{"compound": "zinc-blende InP", "space_group": "F-43m", "system": "B substituting for In, 1 in 16", "method": "MACE-MPA-0 (machine-learned potential)", "substitution energy E_sub [eV]": 1.73}